{"formula": "Pt₃Ru", "sg": "P4/mmm", "xc": "hybrid DFT (HSE06)", "average v_F [10⁵ m/s]": 4.867}